First-principles data

Q: What does PBEsol give for orthorhombic AlIn2ScN4 (Cmmm) (-2% uniaxial strain along [001])?
A: The calculated smallest direct gap is 1.250 eV.

Q: What does CHGNet 0.3.0 (machine-learned potential) give for CoGe2 (Cmce) (+3.6% shear strain between [001] and [100])?
A: The lowest optical phonon at the zone centre (negative if imaginary) is 45.69 cm⁻¹.

Q: What does r²SCAN give for cubic ZnAuCuZr (F-43m)?
A: The density is 10.61 g/cm³, the mean distance to the nearest neighbour is 2.767 Å, the lattice constant a is 6.391 Å and the mean distance from the Cu site to its 12 nearest neighbours is 2.910 Å.

Q: What does PBEsol give for tetragonal GaAgSrN (P4/nmm)?
A: The lowest optical phonon at the zone centre (negative if imaginary) is 64.55 cm⁻¹, the resistivity from phonons at 300 K (in the basal plane) is 18.32 μΩ cm, the resistivity from phonons at 300 K (along c) is 156.5 μΩ cm, the electron-phonon coupling constant λ is 0.405 and the electrons' mean free path at 300 K is 11.03 nm.

Q: What does SCAN give for trigonal Li2SiF6 (P-31m)?
A: The volume is 9 Å³ per atom.

Q: What does r2SCAN-L give for trigonal PtSnHfS6 (P3m1)?
A: The mean electron mass is 0.56 electron masses.

Task: estimate the HSE06 result for YCuOTe (P4/nmm) (at 5 GPa).
Answer: lowest optical phonon at the zone centre (negative if imaginary) 72.87 cm⁻¹

Task: estimate the LDA result for hexagonal ZnRbSb (P-6m2) (on the lattice of RbZnAs).
Answer: calculated smallest direct gap 0.655 eV